First-principles data

PBEsol+U predicts that MnRaTeO₆ [P312, No. 149] has a highest spin magnetic moment among all atomic sites of 3.058 μB.
DFT (r2SCAN) gives a W-on-Mn substitution in rock-salt manganese mononitride (1 in 16) (remark: not the ground state) a cell parameter a of 4.224 Å, an average of the 6 shortest interatomic distances from the doping site of 2.117 Å and a per-atom volume change ΔV/V0 of 1.979 %.
DFT (r2SCAN) predicts that the (100) surface of Ti2CuH2 [I4/mmm] (4.7 Å film) has a surface energy γ of 2.00 J m-2.
DFT (PBEsol) predicts that a Na-on-Ni substitution in L10 PtNi (1 in 16) has an electronic density of states near the Fermi level (within about 0.4 eV) of 1.451 states/eV per atom, a spin polarization P close to the Fermi level of -32.59 %, a total spin magnetic moment of the cell of 15.04 μB and a highest spin magnetic moment among all atomic sites of 0.795 μB.
TM gives an As-on-Au substitution in alpha-AuTi (1 in 16) an electronic density of states near the Fermi level (within about 0.4 eV) of 0.589 states/eV per atom.
r2SCAN+rVV10 gives a neutral Sn interstitial in BiSn₅Mg₆ [C2/m, No. 12] (24-atom cell) an electronic density of states near the Fermi level (within about 0.4 eV) of 0.369 states/eV per atom.
SCAN+rVV10 predicts that a two-dimensional crystal of MoWS₃Se [C2/m, No. 12] (3 layers) has an effective mass of electrons of 0.46 mₑ.
DFT (r2SCAN) predicts that Ta4C2N [R-3m] has an electronic density of states near the Fermi level (within about 0.2 eV) of 0.292 states/eV per atom.
DFT (r2SCAN) predicts that a neutral missing Y atom in Ga₄InRhY [P4/mmm, No. 123] (28-atom cell, from the pure elements) has a formation enthalpy of 2.86 eV.
DFT (r2SCAN) gives Ta₂Ge(101) [I4/mcm, No. 140] (4.0 Å film) a ⟨dNN⟩ of 2.597 Å, a separation of the film's two opposite outermost atomic planes of 2.850 Å and a minimum nearest-neighbour distance of 2.535 Å.
rVV10 predicts that a sheet of MnTe2 [P-3m1] (1 layer) has a work function of 4.72 eV.
hybrid DFT (HSE06) predicts that a Sn-on-P substitution (site 2 of 5) in AlGa₅P₅Sb [Pmm2, No. 25] (1 in 20) has a calculated E_LUMO − E_HOMO of 0.000 eV.